crystal  case  theory  mean Zr–O bond distance [Å]  closest approach of hydrogen atoms in different molecules [Å]  smallest intermolecular C–H separation [Å]  closest approach of carbon atoms in different molecules [Å]
solid Zr(C11H19O2)4 (C11H19O2 has SMILES CC(C)C(=O)C=C([O-])CC(C)(C)C)  molecular crystal, space group C2/c, 2 formula units per primitive cell, hypothetical packing copied from the Hf analogue  rev-vdW-DF2  2.199  2.25  2.90  3.59